DFT results

[r2SCAN meta-GGA] bcc wolfram, interstitial B (B_i) diffusion, path: the lowest for long-range travel (remark: the same calculation in PBEsol missed its lab check): volume of migration, defined as +∂E_m/∂p = 0.9 Å^3, biaxial strain sensitivity of the activation energy for migration, (110) plane, tension positive, signed minimum over orientations = -85 meV/%, strain derivative of the migration barrier for biaxial strain in the (110) plane (tensile positive), maximum over orientations = 104 meV/%, minimum strain derivative of the migration barrier over orientations, uniaxial stress along [100] (tensile strain positive) = -97 meV/%, upper limit over orientations of the slope of hopping barrier versus tensile strain, uniaxial loading along [100] = 167 meV/%
[r2SCAN ΔSCF] molybdenite (moly disulfide) in No. 194, H–H complex (H_i–H_i), 2H polytype, at the measured lattice, charge 0, atom: S with 3 Mo at 2.38 to 2.40 Å, 2.2 Å from the defect (remark: such values missed their lab check, which had only other elements): S 2p core-level binding energy shift from the defect-free crystal = 0.07 eV, initial-state S 2p binding-energy shift with respect to the pristine crystal = 0.05 eV, screening contribution to the S 2p binding-energy shift with respect to the pristine crystal = 0.02 eV
[DD-RSH-CAM + a hydrogenic model with r2SCAN's band mass] zinc-blende indium monoantimonide in No. 216, C substitutional on Sb (remark: an unsure finite-size correction; spin-orbit coupling matters here, and is left out; this method missed its lab check): (0/-) level relative to the valence band maximum = 0.02 eV, (0/-) level's depth below the conduction band minimum = 0.42 eV
[PBE0-D3(BJ)/SMD//B3LYP-D4] splitting of the silicon model compound Si(OH)3-SiH3 at the Si-Si bond by the OH⁻ anion in water, no further explicit waters, etchant at 1 mol/L, associative path (remark: this method missed its lab check; the change with temperature is unreliable; with so few waters the separated reactants lie too high, so the etchant seems too reactive): log10 of the per-bond transition state theory rate in s⁻¹ at 80 °C in 1 M etchant = 4.0